| Compound | Symmetry | Method | Magnetization M [μB per atom] |
|---|---|---|---|
| Zr4Al3C6 (zirconium aluminum carbide) | R3m | DFT-r2SCAN | 0.0 |